Calculated properties

We ran HSE06 on a Sc atom occupying a Si lattice site paired with an As atom occupying a Si lattice site (Sc_Si–As_Si) in 4H-SiC (P63mc) (in its lowest form at each charge) (remark: not checked against measurements) and found that its relaxation volume in charge state +1 with the Fermi level at the valence band maximum is 10.9 Å³, its charge-state +1 relaxation volume, Fermi level pinned to the conduction band edge is 11.3 Å³, its slope of defect formation energy vs. (001) biaxial tensile strain, charge state +1, Fermi level at VBM is -368 meV/%, its dE_f/dε for uniaxial stress ∥ [100] (ε > 0 in tension, q = +1, EF = E_VBM, min. over orientations) is -149 meV/% and its max ∂E_form/∂ε for [100] uniaxial stress, tension positive, maximum taken over orientations, charge state q = +1, εF = VBM is -144 meV/%.